## initially clean Si(100)-p(2×2) buckled-dimer surface with F at a coverage of 13.5 × 10¹⁴ cm⁻², one impact of a neutral 50 eV Ar atom, 55° off-normal incidence, trajectory 1.98 Å from F sitting 1.0 Å above the top and 0.81 Å from F sitting 0.9 Å above the top, 0 K substrate, depths referenced to the uppermost host atom, positive downward, negative above it
r²SCAN molecular dynamics results
remark: one trajectory, not a mean
E<sub>kin</sub> of the slab at 26.2 fs: 0.57 eV
E<sub>kin</sub> of the slab at 30.9 fs: 6.94 eV
E<sub>kin</sub> of the slab at 44.8 fs: 18.89 eV
E<sub>kin</sub> of the slab at 72.6 fs: 24.73 eV
E<sub>kin</sub> of the slab at 92.5 fs: 19.39 eV
E<sub>kin</sub> of the slab at 122.6 fs: 12.27 eV